{"formula": "Cd2SnS3", "sg": "Immm", "xc": "HSE06", "remark": "doubtful", "computed energy gap [eV]": 0.24}
{"formula": "BaAl2ZrO6", "sg": "R32", "xc": "PBEsol", "computed energy gap [eV]": 3.07}
{"formula": "CoPt2Cu3", "sg": "Pmmm, #47", "case": "(001) plane strained biaxially by +1%", "xc": "HSE06", "computed energy gap [eV]": 0.00}
{"formula": "chalcopyrite copper aluminum ditelluride", "case": "-1.5% uniaxial deformation along [001]", "experimental value": "unstrained CuAlTe2 (I-42d): band gap = 2.06 eV", "xc": "B3LYP", "computed energy gap [eV]": 2.52}
{"formula": "Mn2HgS2Te", "sg": "I-4m2, #119", "xc": "HSE06", "remark": "not the ground state; doubtful", "computed energy gap [eV]": 0.67}
{"formula": "ScBiRu2O6", "sg": "C2/m, #12", "xc": "mBEEF", "computed energy gap [eV]": 0.00}
{"formula": "Cu2Al3", "sg": "P-3m1", "xc": "vdW-DF-cx", "computed energy gap [eV]": 0.00}
{"formula": "C14H4S12", "sg": "P21, #4", "xc": "rev-vdW-DF2", "computed energy gap [eV]": 1.24}